Simulation summary

## clean (0001) facet of Co, reaction [C5H7O2]* + HfCl4 → Cl* + [C5H7O2]HfCl3* at a full inhibitor layer of acetylacetone (enol) (bound by Hacac → C5H7O2* + ½ H2; 2.7 per nm²), surface cell area 1.47 nm², p = 10 Pa
transition-state theory on rev-vdW-DF2//r²SCAN+rVV10 results
remark: not checked against measurements; from a constrained structure, not a true saddle; with estimated vibrations
log10 of the reverse rate constant in s⁻¹ (250 °C): 10.0
log10 of the forward rate per site in s⁻¹, ignoring the reverse reaction (250 °C): 4.0

## ordered Hf₀.₅Zr₀.₅O₂ [Pc, monoclinic], O self-interstitial paired with H at an interstitial site (Oᵢ–Hᵢ), polar orthorhombic phase, Hf and Zr in alternate (001) planes, charge 0, spin 1/2, about C1 symmetry, nucleus: Zr with 8 O at 2.08 to 2.25 Å, 2.23 Å from the atom with the most spin
PBEsol on HSE06 geometries results
remark: this charge is never the stable one
quadrupole coupling eQVzz/h of ⁹¹Zr: 24.3 MHz
net spin on the atom (in its Voronoi cell): -0.007 electrons

## rutile TiO2 with 1 Al for Ti and 1 Ta for Ti in 8 formula units, lowest arrangement found, (101) film clamped to the lattice of SnO2, space group P1, the ideal rutile cell's axes, single domain at 0 K and fixed strain
DFT (LDA) results
remark: the same calculation in r2SCAN+rVV10 missed its lab check; for one orientation of the dopants; r2SCAN+rVV10 missed a lab check of how strain shifts anatase's soft mode; undoped rutile TiO2 comes out much too soft
polarization induced by 1 MV/cm (normal to the film, in the softer sense): 8.09 μC/cm²
energy density stored at 1 MV/cm (normal to the film, in the softer sense): 4.00 J/cm³

## the reaction CH3CH(CH3)NCCH3* → CH3C(CH3)NCCH3* + H* on Al-terminated θ-CuAl2(001)
harmonic transition-state theory on r²SCAN+rVV10//rev-vdW-DF2 results
remark: the same calculation in rev-vdW-DF2 missed its lab check on barriers
log10 of the forward rate constant in s⁻¹ (200 °C): 5.0
log10 of the forward rate constant in s⁻¹ (300 °C): 6.3
log10 of the forward rate constant in s⁻¹ (400 °C): 7.3
log10 of the backward rate constant in s⁻¹ (300 °C, per site at unit coverages): 8.4

## clean (111) facet of Cu, inhibitor layer of 1,3-diisopropylimidazol-2-ylidene (bound by IiPr → IiPr*), simulation cell cross-section 1.48 nm²
rev-vdW-DF2//r²SCAN+rVV10 results
remark: r2SCAN+rVV10 missed its lab check on layers' densities and losses
reaction energy per added molecule (from 0 to 0.7 per nm²): -1.96 eV
reaction energy per added molecule (from 0.7 to 1.3 per nm²): -1.83 eV
reaction energy per added molecule (from 1.3 to 2 per nm²): -0.38 eV

## adsorbed cyclo[C(CH₂CH₃)CH₂CH₂CH₂CH₂] on the Si-terminated CoSi₂(111) surface
rev-vdW-DF2 results
net Bader charge on the adsorbate: -0.54 e
work function change on adsorption (one adsorbate per 1.12 nm²): -0.46 eV
highest harmonic wavenumber of the adsorbate: 3011 cm-1

## monoclinic HfO2(010) between W(110) electrodes, W atom (bonded to 14 W at 2.69 to 3.19 Å; 4.4 Å into the electrode from the electrode's outer plane) in a stack
PBEsol ΔSCF on r²SCAN geometries results
remark: atoms' shifts narrowly missed their lab check; one small model of the interface
core-level W 4f7/2 binding energy (from the Fermi level, calibrated to one measured line): 31.09 eV
core-level W 4f binding-energy shift (relative to the mean line inside the electrode): 0.00 eV
initial-state part of the W 4f shift (relative to the mean line inside the electrode): 0.00 eV
final-state (screening) part of the W 4f shift (relative to the mean line inside the electrode): 0.00 eV

## gaseous FeS2, name: iron disulfide
ωB97M-V//ωB97X-D3(BJ) results
remark: a ground state's spin is unsure; spin-contaminated
ground-state spin multiplicity: 3

## interstitial molecular O₂ in amorphous In-Ga-Zn-O with In:Ga:Zn of 1:2:1, q = 0, O₂ (triplet), no M–O bonds (M = metal)
DFT (r2SCAN) results
remark: a learned potential made the glass
O-O bond length: 1.213 Å
highest harmonic wavenumber of the defect's atoms, with the host held: 1528 cm-1
mean Bader charge of that O: -0.07 e

## the reaction SiH2I2* → SiH2I* + I* on Si/Ti-terminated C54-TiSi2(131) (axes a < b < c)
harmonic transition-state theory on rev-vdW-DF2 results
remark: this method missed its lab check on barriers; it probably has a faster way to split
log10 of the backward rate constant in s⁻¹ (300 °C, per site at unit coverages): 1.9
log10 of the reaction probability per collision from the gas (300 °C): 0.0

## h-BN, vacancy on the B sublattice (V_{B}), at the experimental lattice constants, -1 charge state, spin-1, near-D3h symmetry
r²SCAN on HSE06 geometries results
net spin on all the B atoms: 0.02 electrons
net spin on all the N atoms: 1.98 electrons

## a single Ru adatom on W(110) with Ir in a quarter of its top layer
RPBE results
remark: the same calculation in r2SCAN+rVV10 missed its lab check on metal adatoms; the added element's arrangement is assumed
adsorption energy from the free atom (negative if bound): -5.984 eV

## amorphous SiO₂ with 4.1 OH groups/nm², C atom (in a molecule with no bond to the surface; bonded to 3 H and C; one of 4 alike) of intact adsorbed SiH2(NEt2)2, at a coverage of 0.69/nm²
r²SCAN ΔSCF on r²SCAN+rVV10 geometries results
remark: not checked against measurements; one small patch, and a learned potential made the glass; the surface is metastable, as it has a lower form
core-level C 1s binding-energy shift (relative to C bonded to 3 H and C in gaseous SiH2(NEt2)2): -0.09 eV
initial-state part of the C 1s shift (relative to C bonded to 3 H and C in gaseous SiH2(NEt2)2): 0.44 eV
final-state (screening) part of the C 1s shift (relative to C bonded to 3 H and C in gaseous SiH2(NEt2)2): -0.53 eV

## Mg-doped zincblende GaN (6.25% cation substitution) with charge-compensating vacancies on 2.08% of the N sites, relaxed lattice parameters and positions (zero stress), one Ga₄₅Mg₃N₄₇ SQS, no configurational averaging
DFT (PBEsol) results
remark: not checked against measurements
lattice constant a: 4.519 Å

## aqueous cleavage of the Sn-O bond of Sn(OH)3-OGa(OH)2(H2O) (a cluster model of an oxide of In, Ga, Zn or Sn, such as IGZO or ITO) by H2O2 (keeping its O-O bond), plus 3 explicit H2O, etchant conc. 1 M, route beginning with attachment of the incoming group to the metal
LC-ωPBE-D3(BJ)/SMD//B3LYP-D4 results
remark: this method missed its lab check; includes the metal's uptake of water; the metal may hold too few waters; forms with a further bridge, which can be much lower, were left out
Gibbs energy of the third intermediate relative to the separated reactants (with the bond whole and a new group other than water on the metal, 25 °C): -11.3 kJ/mol
Gibbs energy of the fourth transition state relative to the separated reactants (Sn-O breaks, 25 °C): -11.5 kJ/mol
Gibbs energy of the product complex relative to the separated reactants (25 °C): -17.3 kJ/mol

## AlN, vacancy on the N sublattice paired with an O dopant on a N site (V_{N}–O_{N}), most favourable atomic arrangement for each defect charge
DFT (r2SCAN) results
remark: the pair may not be bound; not checked against measurements
relaxation volume (charge +2, Fermi level at the valence band top): -0.4 Å³
relaxation volume (charge +2, Fermi level at the conduction band bottom): 13.1 Å³
slope of the formation energy with tensile biaxial strain in the (001) plane (charge +2, Fermi level at the valence band top): 188 meV/%
slope of the formation energy with tensile strain under uniaxial stress along [100] (charge +2, Fermi level at the valence band top, minimum over orientations): 60 meV/%
slope of the formation energy with tensile strain under uniaxial stress along [100] (charge +2, Fermi level at the valence band top, maximum over orientations): 76 meV/%

## aqueous cleavage of the Si-Si bond of Si(OSiH3)(SiH3)2-SiH3 (a cluster model of silicon under its native oxide) by HF, 3 additional explicit water molecules, 1 M etchant, associative mechanism
ωB97M-V/SMD//B3LYP-D4 results
remark: this method missed its lab check; the change with temperature is unreliable
Gibbs energy barrier at 80 °C (largest rise from the reactants or any minimum reached first): 107.3 kJ/mol
log10 of the Eyring rate per bond in s⁻¹ (80 °C, 1 mol/L of etchant): -3.0

## monoclinic HfO2 [P21/c], Mo on Hf's site, net spin 2 μB at charge -2 and 1 μB at charge -3
DFT (r2SCAN) results
remark: one charge is never the lowest (negative U); one charge would lose its carrier to a band; such values missed their lab check
relaxation energy (charge -2, from the geometry of charge -3): 1.28 eV

## the gas-phase ligand exchange MoCl5 + SiH2I2 → MoCl4I + SiH2ClI
ωB97X-D3(BJ) results
activation entropy at 298 K and 1 bar (from separated reactants, doublet path): -190.8 J/(mol K)
zero-point contribution to the activation enthalpy (from separated reactants, doublet path): 2.9 kJ/mol

## Zn_Ni in NiSi(111) (Ni/Si-terminated, site depth 4.0 Å), unit cell with b < a < c
rev-vdW-DF2 results
remark: this method missed its lab check on pure metals
substitution energy (Zn taken from solid Zn, Ni returned to ferromagnetic solid Ni): 2.01 eV

## one Mo atom on a free-standing pristine TiS₂ monolayer with the octahedral 1T structure
RPBE on r²SCAN+rVV10 geometries results
remark: not checked against measurements
barrier to pass through the sheet from where it lands: 1.10 eV
barrier to pass through the sheet from its deepest site: 1.67 eV

## amorphous In-Ga-Zn oxide (In:Ga:Zn = 4:2:3), O atom (bonded to 3 In and 1 Zn at 2.05 to 2.40 Å), defect-free, quenched sample 2
LAK on r²SCAN geometries results
remark: such values missed their lab check; a learned potential made the glass
quadrupole coupling C_Q of ¹⁷O: 4.18 MHz

## the aqueous cleavage of the Si-Ge bond of Si(GeH3)F2-GeH3 (a cluster model of SiGe) by OH⁻, 3 further explicit waters, etchant at 1 mol/L, an alternative to the lowest path found, associative path
LC-ωPBE-D3(BJ)/SMD//B3LYP-D4 results
remark: this method missed its lab check; rough, as a constrained structure stands in for a saddle; ωB97M-V's barriers for Ge and SiGe are far above those from measured etch rates
Gibbs energy barrier at 25 °C (largest rise from the reactants or any minimum reached first): 46.6 kJ/mol

## Al₃Sc [Pm-3m, cubic], migration of the N interstitial, in 1 bar NH₃ + 1 bar H₂, dilute limit assumed, compound phases excluded
RPBE + harmonic transition-state theory on rescaled r²SCAN geometries and vibrations results
remark: not checked against measurements; beyond the dilute limit, so only a formal value
log10 of the permeability in atoms/(m s) (400 °C): 13.8
log10 of the permeability in atoms/(m s) (800 °C): 17.7